Calculated properties

formula	case	functional	remark	ΔBE(S 2p3/2) vs. S bonded to H and C in EtSH(g) [eV]
hydroxylated wurtzite ZnO(10-10) with 3.0 terminal OH, 3.0 bridging OH and 3.0 H₂O per nm²	S atom (in C2H5S; bonded to C, and to Zn of the surface; accepting 2 H bonds from O) of reacted EtSH (split into C2H5S (on Zn) and H2O (with OH from the slab, with no bond to the surface)), coverage 0.75 per nm²	HSE06 ΔSCF on r²SCAN+rVV10 geometries	not checked against measurements; other products may be lower	-2.96
hydroxyl-covered α-Al₂O₃(1-102) bearing 4.1 bridging and 4.1 terminal OH per nm²	S atom (in C2H5S; bonded to C, and to Al of the surface; accepting 2 H bonds from O) of reacted EtSH (split into C2H5S (on Al) and H (on O)), coverage 0.82 per nm²	HSE06 ΔSCF on r²SCAN+rVV10 geometries	not checked against measurements; other products may be lower	-2.39